Calculated properties

Ca6MgO7 in R-3, rhombohedral, (3-2-12) surface plane / r2SCAN meta-GGA / E_vac − E_VBM 4.30 eV
Na3Sr2TaO6 in C2/m, monoclinic, (131) surface plane / r2SCAN meta-GGA / E_vac − E_VBM 3.95 eV
thallium metavanadate in Pbcm, orthorhombic, (120) surface plane / r²SCAN+rVV10 / E_vac − E_VBM 7.34 eV
aluminum phosphide in P2/m, monoclinic, (001) surface plane / r2SCAN meta-GGA / E_vac − E_VBM 5.90 eV
Sc7N9 in P4/mmm, tetragonal, (001) surface plane / r2SCAN meta-GGA / E_vac − E_VBM 3.60 eV
Zn2TeS in Cm, (010) surface / r2SCAN meta-GGA / E_vac − E_VBM 5.77 eV
CuBe3AlO5 in P63mc, (10-10) surface / r²SCAN+U / E_vac − E_VBM 4.80 eV
Zn4S3Cl2 in Pmn21, (010) surface / r²SCAN+rVV10 / E_vac − E_VBM 8.14 eV
Pb2CuBS4 in I-4, tetragonal, (100) surface plane / r2SCAN meta-GGA / E_vac − E_VBM 5.12 eV
NaNi2AlO6 in Pnma, (100) surface, no spin / r²SCAN+U+rVV10 / E_vac − E_VBM 5.53 eV
SrLuGa3S7 in P31c, trigonal, (10-10) surface plane / r²SCAN+rVV10 / E_vac − E_VBM 6.31 eV
Ba3(BO3)P in P63/mmc, hexagonal, (11-24) surface plane / r2SCAN meta-GGA / E_vac − E_VBM 1.87 eV